{"compound": "AgBiSeF2", "space_group": "Cmcm", "method": "PBEsol", "hole conductivity effective mass (directional harmonic mean) [m₀]": 0.458, "highest zone-center phonon frequency of the computed cell [cm⁻¹]": 366.2}
{"compound": "Au3VSSe3", "space_group": "R3m", "method": "PBEsol", "θD from elastic constants [K]": 169.1}
{"compound": "MnRe2FeB4", "space_group": "Pm", "method": "PBEsol+DMFT", "largest screened d-shell local moment in the paramagnetic phase [Bohr magnetons]": 1.615, "largest instantaneous d-electron local moment [Bohr magnetons]": 2.400}
{"compound": "BaPdSb2", "space_group": "Cmcm", "method": "PET-MAD-S 1.6 (machine-learned potential)", "remark": "without LO-TO splitting", "highest Γ-point phonon frequency [cm⁻¹]": 161}